Simulation summary

Task: estimate the r²SCAN+rVV10 result for CuVO4 in Imma (at 300 K).
Answer: lattice thermal conductivity κL of an individual 100 nm crystallite along the a axis 14 W m-1 K-1, phonon thermal conductivity in the b direction inside one 100 nm grain 6.0 W m-1 K-1 and intragranular κ_lat along the c axis (grain size 100 nm) 1.2 W m-1 K-1

Task: estimate the r²SCAN result for Sr6ScGa(BO3)6 in R-3 (at 300 K).
Answer: lattice thermal conductivity κL of an individual 100 nm crystallite along the a axis 1.9 W m-1 K-1, phonon thermal conductivity in the b direction inside one 100 nm grain 1.9 W m-1 K-1 and intragranular κ_lat along the c axis (grain size 100 nm) 2.5 W m-1 K-1

Q: What does r²SCAN+rVV10 give for MnS2 in P-3m1, #164 (at 600 K)?
A: The lattice thermal conductivity κL of an individual 100 nm crystallite along the a axis is 18 W m-1 K-1, the phonon thermal conductivity in the b direction inside one 100 nm grain is 18 W m-1 K-1 and the intragranular κ_lat along the c axis (grain size 100 nm) is 1.0 W m-1 K-1.

Q: What does r²SCAN+rVV10 give for Ca2AsI in R-3m (at 300 K)?
A: The lattice thermal conductivity κL of an individual 100 nm crystallite along the a axis is 2.4 W m-1 K-1, the phonon thermal conductivity in the b direction inside one 100 nm grain is 2.4 W m-1 K-1 and the intragranular κ_lat along the c axis (grain size 100 nm) is 1.2 W m-1 K-1.

Q: What does r²SCAN+U+rVV10 give for FeBr3 in R-3, #148 (at 600 K)?
A: The lattice thermal conductivity κL of an individual 100 nm crystallite along the a axis is 1.4 W m-1 K-1, the phonon thermal conductivity in the b direction inside one 100 nm grain is 1.4 W m-1 K-1 and the intragranular κ_lat along the c axis (grain size 100 nm) is 0.30 W m-1 K-1.

Task: estimate the r²SCAN result for BeZnSe2 in Pmn21, #31 (at 600 K).
Answer: lattice thermal conductivity κL of an individual 100 nm crystallite along the a axis 5.5 W m-1 K-1, phonon thermal conductivity in the b direction inside one 100 nm grain 3.9 W m-1 K-1 and intragranular κ_lat along the c axis (grain size 100 nm) 3.9 W m-1 K-1

Task: estimate the r²SCAN+U result for InFeTeO6 in P42nm, #102 (at 300 K).
Answer: lattice thermal conductivity κL of an individual 100 nm crystallite along the a axis 8.5 W m-1 K-1, phonon thermal conductivity in the b direction inside one 100 nm grain 8.5 W m-1 K-1 and intragranular κ_lat along the c axis (grain size 100 nm) 7.0 W m-1 K-1

Task: estimate the r²SCAN result for CeNa2K2O4 in C2/m, #12 (at 600 K).
Answer: lattice thermal conductivity κL of an individual 100 nm crystallite along the a axis 1.3 W m-1 K-1, phonon thermal conductivity in the b direction inside one 100 nm grain 2.4 W m-1 K-1 and intragranular κ_lat along the c axis (grain size 100 nm) 1.4 W m-1 K-1